Calculated properties

When SnV2Br6 [C2/m] is calculated with r²SCAN+U+rVV10, the in-plane m_e* is 1.6 m0, the electron effective mass for density of states calculations is 4.2 m0, the N_C (300 K) is 2.1e+20 cm^-3, the gap to the next-higher conduction band in the same spin channel is 0.38 eV, the hole mass is 3.4 m0 and the in-plane hole effective mass is 3.3 m0.
When KHg2(SO3)Cl3 [Cmc2_1] is calculated with r²SCAN+rVV10, the in-plane m_e* is 0.95 m0, the electron effective mass for density of states calculations is 1.7 m0, the N_C (300 K) is 5.4e+19 cm^-3, the CB1–CB2 separation is 0.53 eV, the hole mass is 4.2 m0 and the in-plane hole effective mass is 2.9 m0.
We ran r²SCAN+rVV10 on PaO2I [Cmcm] and found that its in-plane m_e* is 10 m0, its electron effective mass for density of states calculations is 14 m0, its N_C (300 K) is 1.3e+21 cm^-3, its CB1–CB2 separation is 0.00 eV, its hole mass is 1.4 m0 and its in-plane hole effective mass is 0.95 m0.
When RbH2ICl8 [P-1] is calculated with r²SCAN+rVV10, the in-plane m_e* is 5.1 m0, the electron effective mass for density of states calculations is 6.1 m0, the N_C (300 K) is 3.8e+20 cm^-3, the CB1–CB2 separation is 0.02 eV, the hole mass is 5.3 m0 and the in-plane hole effective mass is 8.3 m0.
We ran r²SCAN+rVV10 on GdSI [Pmmn] and found that its in-plane m_e* is 4.3 m0, its electron effective mass for density of states calculations is 8.4 m0, its N_C (300 K) is 6.1e+20 cm^-3, its gap to the next-higher conduction band in the same spin channel is 0.00 eV, its hole mass is 1.1 m0 and its in-plane hole effective mass is 1.4 m0.
We ran r²SCAN+rVV10 on AgMoBrCl6 [P1] and found that its in-plane m_e* is 1.7 m0, its electron effective mass for density of states calculations is 2.2 m0, its N_C (300 K) is 8.1e+19 cm^-3, its CB1–CB2 separation is 0.09 eV, its hole mass is 2.6 m0 and its in-plane hole effective mass is 2.3 m0.
When Zn2(TeO3)Cl2 [Pccn] is calculated with r²SCAN+rVV10, the in-plane m_e* is 7.8 m0, the electron effective mass for density of states calculations is 6.9 m0, the N_C (300 K) is 4.6e+20 cm^-3, the CB1–CB2 separation is 0.00 eV, the hole mass is 2.5 m0 and the in-plane hole effective mass is 2.0 m0.
When CdF4 [C2/m] is calculated with r²SCAN+rVV10, the in-plane m_e* is 3.1 m0, the electron effective mass for density of states calculations is 5.2 m0, the N_C (300 K) is 3e+20 cm^-3, the CB1–CB2 separation is 1.75 eV, the hole mass is 5.0 m0 and the in-plane hole effective mass is 3.5 m0.
When Zn2I3Br [Pmm2] is calculated with r²SCAN+rVV10, the in-plane m_e* is 0.27 m0, the electron effective mass for density of states calculations is 0.28 m0, the N_C (300 K) is 3.7e+18 cm^-3, the CB1–CB2 separation is 0.99 eV, the hole mass is 1.1 m0 and the in-plane hole effective mass is 0.77 m0.
We ran r²SCAN+U+rVV10 on MnSnCl4 [Pmn21] and found that its in-plane m_e* is 0.51 m0, its electron effective mass for density of states calculations is 0.53 m0, its N_C (300 K) is 9.6e+18 cm^-3, its gap to the next-higher conduction band in the same spin channel is 0.53 eV, its hole mass is 2.8 m0 and its in-plane hole effective mass is 2.2 m0.
When C7H9CuMo3N5O10 [P2_1/m] is calculated with r²SCAN+rVV10, the in-plane m_e* is 8.4 m0, the electron effective mass for density of states calculations is 7.5 m0, the N_C (300 K) is 5.2e+20 cm^-3, the gap to the next-higher conduction band in the same spin channel is 0.70 eV, the hole mass is 5.6 m0 and the in-plane hole effective mass is 3.7 m0.
When In2ZrI4Cl2 [C2/m] is calculated with r²SCAN+rVV10, the in-plane m_e* is 0.75 m0, the electron effective mass for density of states calculations is 1.2 m0, the N_C (300 K) is 3.1e+19 cm^-3, the CB1–CB2 separation is 0.58 eV, the hole mass is 1.5 m0 and the in-plane hole effective mass is 1.6 m0.
We ran r²SCAN+rVV10 on BeSn2F6 [C2/c] and found that its in-plane m_e* is 1.4 m0, its electron effective mass for density of states calculations is 2.2 m0, its N_C (300 K) is 8.3e+19 cm^-3, its CB1–CB2 separation is 0.51 eV, its hole mass is 4.0 m0 and its in-plane hole effective mass is 5.3 m0.
We ran r²SCAN+rVV10 on PtVS4 [P1] and found that its in-plane m_e* is 0.89 m0, its electron effective mass for density of states calculations is 2.6 m0, its N_C (300 K) is 1.1e+20 cm^-3, its gap to the next-higher conduction band in the same spin channel is 0.52 eV, its hole mass is 1.7 m0 and its in-plane hole effective mass is 1.3 m0.
When TlPbO2Br [P2_1/m] is calculated with r²SCAN+rVV10, the in-plane m_e* is 1.9 m0, the electron effective mass for density of states calculations is 1.7 m0, the N_C (300 K) is 5.6e+19 cm^-3, the CB1–CB2 separation is 0.82 eV, the hole mass is 2.2 m0 and the in-plane hole effective mass is 1.7 m0.
When Mn2HfSe6 [C2/m] is calculated with r²SCAN+rVV10, the in-plane m_e* is 1.6 m0, the electron effective mass for density of states calculations is 7.7 m0, the N_C (300 K) is 5.4e+20 cm^-3, the gap to the next-higher conduction band in the same spin channel is 0.00 eV, the hole mass is 0.57 m0 and the in-plane hole effective mass is 0.57 m0.